Simulation summary

crystal, space group, system, functional, remark, result
orthorhombic CuFeNb3, "Fmmm, #69", in the Zr3FeCu lattice, r2SCAN, -, ⟨dNN⟩ 2.542 Å; average Nb-site bond length (first coordination sphere) 2.955 Å
Co9ZnGa2, P4/mmm, "-4.5% biaxial strain in the (001) plane, other dimensions held", PBEsol, -, ⟨dNN⟩ 2.387 Å; distance from gallium to the closest atom in its first coordination shell 2.387 Å; longest Ga bond length in the first coordination shell 2.450 Å
CoIn6, P4/mmm, "+2% uniaxial strain along [100], other dimensions held", r2SCAN, -, ⟨dNN⟩ 2.839 Å; distance from indium to the closest atom in its first coordination shell 2.687 Å; longest In bond length in the first coordination shell 3.436 Å
monoclinic MoBa3O6, "C2/m, #12", strained +4.5% in shear between [100] and [010], HSE06, -, ⟨dNN⟩ 2.130 Å; distance from molybdenum to the closest atom in its first coordination shell 1.911 Å; longest Mo bond length in the first coordination shell 1.931 Å
tetragonal RuCaSr2O6, "I4/m, #87", "(001) biaxial strain, ε∥ = -2.4%, ε⊥ = 0", r2SCAN, -, ⟨dNN⟩ 2.055 Å; distance from ruthenium to the closest atom in its first coordination shell 1.875 Å; longest Ru bond length in the first coordination shell 1.953 Å
tetragonal Pt4MgCa2Ge3, "P-4m2, #115", "(110) biaxial strain, ε∥ = -3%, ε⊥ = 0", r2SCAN, -, ⟨dNN⟩ 2.571 Å; distance from germanium to the closest atom in its first coordination shell 2.362 Å; longest Ge bond length in the first coordination shell 2.527 Å
orthorhombic FeNi3, "Pmmn, #59", "(001) biaxial strain, ε∥ = -3%, ε⊥ = 0", PBEsol, -, ⟨dNN⟩ 2.387 Å; distance from nickel to the closest atom in its first coordination shell 2.382 Å; longest Ni bond length in the first coordination shell 2.465 Å
trigonal NbZrI6, "P-31m, #162", in the ZrVI6 lattice, r2SCAN+D3(BJ), "doubtful: the cells may be in different spin or electronic states, so their differences needn't come from the stated change", ⟨dNN⟩ 2.867 Å; average distance from the Nb site to its 6 nearest neighbors 2.862 Å
orthorhombic Pb4SiGe3, "Pmm2, #25", in the Sn4SiGe3 lattice, r2SCAN, -, ⟨dNN⟩ 2.593 Å; average distance from the Pb site to its 4 nearest neighbors 2.803 Å
orthorhombic CdBa3O4, "Cmmm, #65", -, HSE06, doubtful: two programs disagree under PBEsol, ⟨dNN⟩ 2.433 Å; lattice parameter along the a axis 7.742 Å
orthorhombic VZrS2, "Pmma, #51", in the ZrTiS2 lattice, r2SCAN, -, ⟨dNN⟩ 2.530 Å; average distance from the V site to its 6 nearest neighbors 2.522 Å
rhombohedral SnIn2AgAu2, "R3m, #160", "(0001) biaxial strain, ε∥ = -3.6%, ε⊥ = 0", r2SCAN, -, ⟨dNN⟩ 2.725 Å; distance from tin to the closest atom in its first coordination shell 2.730 Å; longest Sn bond length in the first coordination shell 3.294 Å
ScRhGe, P-62m, "+1.6% uniaxial strain along [11-20], other dimensions held", r2SCAN, -, ⟨dNN⟩ 2.621 Å; distance from rhodium to the closest atom in its first coordination shell 2.521 Å; longest Rh bond length in the first coordination shell 3.132 Å
ScCo3B2, P6/mmm, +0.75% shear strain between [11-20] and [0001], r2SCAN, -, ⟨dNN⟩ 2.156 Å; distance from cobalt to the closest atom in its first coordination shell 2.022 Å; longest Co bond length in the first coordination shell 2.035 Å
orthorhombic Zr3CdO, "Cmcm, #63", in the MgZr3O lattice, r2SCAN, -, ⟨dNN⟩ 2.427 Å; average distance from the Cd site to its 11 nearest neighbors 3.121 Å
orthorhombic AlNi6Fe5, "Immm, #71", +1.5% axial strain along [001] at fixed cross-section, PBEsol, -, ⟨dNN⟩ 2.458 Å; distance from nickel to the closest atom in its first coordination shell 2.437 Å; longest Ni bond length in the first coordination shell 2.563 Å
orthorhombic TaS2, "Fmm2, #42", in the CrS2 lattice, rev-vdW-DF2, -, ⟨dNN⟩ 2.417 Å; average distance from the Ta site to its 6 nearest neighbors 2.419 Å
monoclinic Sn3Cu7, "C2/m, #12", in the Ni7Sn3 lattice, PBEsol, -, ⟨dNN⟩ 2.557 Å; average distance from the Cu site to its 12 nearest neighbors 2.639 Å
orthorhombic RuTiZrBa3O9, "Amm2, #38", in the Sr3ZrTiRuO9 lattice, r2SCAN, -, ⟨dNN⟩ 2.128 Å; average Ba-site bond length (first coordination sphere) 2.823 Å
orthorhombic AuCeOS, "Cmme, #67", strained +1.8% in shear between [010] and [001], PBEsol, -, ⟨dNN⟩ 2.370 Å; distance from gold to the closest atom in its first coordination shell 2.416 Å; longest Au bond length in the first coordination shell 2.416 Å
monoclinic Zn2MgCa3N2Sb2, "Pm, #6", in the Ca3MgZn2N2As2 lattice, r2SCAN, -, ⟨dNN⟩ 2.190 Å; average distance from the Sb site to its 2 nearest neighbors 2.515 Å
rhombohedral Al2ZnSe4, "R-3m, #166", "(0001) biaxial strain, ε∥ = +3%, ε⊥ = 0", HSE06+D3, -, ⟨dNN⟩ 2.405 Å; distance from aluminum to the closest atom in its first coordination shell 2.300 Å; longest Al bond length in the first coordination shell 2.499 Å
Ti2NbVSi4, Pmmm, "-4.5% biaxial strain in the (010) plane, other dimensions held", r2SCAN, -, ⟨dNN⟩ 2.427 Å; distance from silicon to the closest atom in its first coordination shell 2.401 Å; longest Si bond length in the first coordination shell 2.866 Å
tetragonal PtB, "I4/mmm, #139", strained +5.4% in shear between [110] and [001], r2SCAN, -, ⟨dNN⟩ 1.932 Å; distance from boron to the closest atom in its first coordination shell 1.708 Å; longest B bond length in the first coordination shell 1.708 Å
Mn5Zn, Cmmm, on the lattice of Mn5Al, PBEsol, -, ⟨dNN⟩ 2.364 Å; average distance from the Zn site to its 14 nearest neighbors 2.616 Å
W3Co2Al3, P-62m, "+2.4% biaxial strain in the (11-20) plane, other dimensions held", r2SCAN, -, ⟨dNN⟩ 2.609 Å; distance from cobalt to the closest atom in its first coordination shell 2.576 Å; longest Co bond length in the first coordination shell 2.785 Å
Mo2InGaO8, Imm2, +1.5% shear strain between [001] and [010], r2SCAN, -, ⟨dNN⟩ 1.960 Å; distance from molybdenum to the closest atom in its first coordination shell 1.873 Å; longest Mo bond length in the first coordination shell 2.049 Å
orthorhombic IrLu5LaSe2, "Amm2, #38", in the LaLu5IrTe2 lattice, r2SCAN, -, ⟨dNN⟩ 2.927 Å; average distance from the Se site to its 9 nearest neighbors 3.214 Å
tetragonal Ni2LaC4, "I41/amd, #141", in the LaNi2O4 lattice, r2SCAN, -, ⟨dNN⟩ 1.942 Å; average distance from the C site to its 2 nearest neighbors 1.880 Å
CoTiAl6, P-6m2, on the lattice of CoCuAl6, r2SCAN, -, ⟨dNN⟩ 2.407 Å; average distance from the Ti site to its 11 nearest neighbors 2.650 Å
monoclinic NiSi, "C2/m, #12", in the NiGe lattice, r2SCAN, -, ⟨dNN⟩ 2.385 Å; average distance from the Si site to its 6 nearest neighbors 2.438 Å
rhombohedral IrFe6Si, "R-3m, #166", in the Fe6IrGa lattice, r2SCAN, -, ⟨dNN⟩ 2.490 Å; average distance from the Si site to its 8 nearest neighbors 2.522 Å